* BaZr2CAs2 (space group P4/mmm): r2SCAN meta-GGA surface energy of the most stable facet and termination 0.31 J/m^2, work function of the most stable termination of the lowest-energy surface 3.35 eV
* Sr2ZnSi (space group P21/m): r2SCAN meta-GGA surface energy of the most stable facet and termination 0.38 J/m^2, exposed Si fraction on the most stable surface (top view) 25 %
* hafnium(IV) carbide (space group P6₃/mmc, no. 194): r2SCAN meta-GGA surface energy of the most stable facet and termination 2.53 J/m^2, work function of the most stable termination of the lowest-energy surface 3.31 eV
* La₂C₂N (space group C2/m, no. 12): r2SCAN+rVV10 surface energy of the most stable facet and termination 0.81 J/m^2, work function of the most stable termination of the lowest-energy surface 2.27 eV
* Ba₄Pd (space group Cmcm, no. 63), element: Pd: r2SCAN meta-GGA surface energy of the most stable facet and termination 0.24 J/m^2, work function of the most stable termination of the lowest-energy surface 2.31 eV, exposed Pd fraction on the most stable surface (top view) 0.00 %
* La₂AgAlB₉ (space group I4/mmm, no. 139), element: Al: r2SCAN meta-GGA surface energy of the most stable facet and termination 0.94 J/m^2, work function of the most stable termination of the lowest-energy surface 2.43 eV, exposed Al fraction on the most stable surface (top view) 11 %
* Sr₂Hf₃Te₂ (space group I4/mmm, no. 139): r2SCAN meta-GGA surface energy of the most stable facet and termination 0.34 J/m^2, work function of the most stable termination of the lowest-energy surface 2.47 eV
* BaLa₁₁Sb₄Te₈ (space group P4/mmm, no. 123): r2SCAN+rVV10 surface energy of the most stable facet and termination 0.48 J/m^2, work function of the most stable termination of the lowest-energy surface 2.01 eV